Simulation summary

We ran r2SCAN meta-GGA on Sc5Zr2TiN8 (I4/mmm) and found that its ΔHf is -2.11 eV/atom. We ran r2SCAN+U+rVV10 on vacancy-ordered double perovskite K2TiCl6 (Fm-3m) and found that its ΔHf is -2.04 eV/atom. Experiment gives K2TiCl6 (Fm-3m) a formation enthalpy of -1747 kJ/mol, or -2.012 eV/atom. When TlV3O8 (P21/m) is calculated with r2SCAN meta-GGA, the ΔHf is -2.33 eV/atom. We ran r2SCAN+U on LiSnMoF₆ (P-31c) and found that its ΔHf is -2.71 eV/atom. We ran r2SCAN meta-GGA on BaBi₃O₄SeI (P4/nmm) and found that its ΔHf is -1.50 eV/atom. When MnGe₅Te₆Se (R3m) is calculated with r2SCAN meta-GGA, the ΔHf is -0.15 eV/atom. When OsBe2 (I4/mmm) is calculated with r2SCAN meta-GGA, the ΔHf is -0.10 eV/atom. When ZrSn7O16 (P2/m) is calculated with HSE06 hybrid DFT, the ΔHf is -1.92 eV/atom. We ran r2SCAN+rVV10 on Mg₃Cd₅Se₁₆ (R-3) and found that its ΔHf is -0.67 eV/atom. When MgZnSiO₄ (R3) is calculated with r2SCAN meta-GGA, the ΔHf is -2.65 eV/atom. We ran r2SCAN+rVV10 on ZnBe3Te4 (P-43m) and found that its ΔHf is -0.46 eV/atom. When Hf3Pd (Cmcm) is calculated with r2SCAN meta-GGA, the ΔHf is -0.33 eV/atom. We ran r2SCAN meta-GGA on Ca₂SnGeTe₄ (Cm) and found that its ΔHf is -1.02 eV/atom. We ran vdW-DF-cx on BiSb₂Te₄ (R-3m) and found that its ΔHf is -0.08 eV/atom. We ran r2SCAN+rVV10 on Tl2PbZrSe4 (I-42m) and found that its ΔHf is -0.85 eV/atom. We ran r2SCAN meta-GGA on Bi2O3 (Ia-3) and found that its ΔHf is -1.17 eV/atom. When Bi2O3 (monoclinic, P21/c) is measured, the formation enthalpy is -574 kJ/mol, or -1.19 eV/atom (298 K). When 3R-tantalum disulfide (R3m) is calculated with vdW-DF-cx, the ΔHf is -1.13 eV/atom. When TaS2 (hexagonal) is measured, the formation enthalpy is -1.223 eV/atom (298 K). We ran HSE06 hybrid DFT on ZrWMo₂O₈ (Cmc2₁) and found that its ΔHf is -2.25 eV/atom. We ran r2SCAN+rVV10 on SnGeTe₂ (Pmc2₁) and found that its ΔHf is -0.13 eV/atom. We ran r2SCAN meta-GGA on PbHfTiSnO₆ (R3m) and found that its ΔHf is -2.60 eV/atom. We ran r2SCAN meta-GGA on HgSi₂O₅ (P4/ncc) and found that its ΔHf is -2.29 eV/atom. We ran DFT (PBEsol) on rhenium triboride (P-6m2) and found that its ΔHf is -0.33 eV/atom. When NiSc₂RuTe₂ (I-42d) is calculated with r2SCAN+rVV10, the ΔHf is -0.88 eV/atom. When Ba₁₅SrBi₈Al₈O₄₈ (R3m) is calculated with r2SCAN meta-GGA, the ΔHf is -2.40 eV/atom.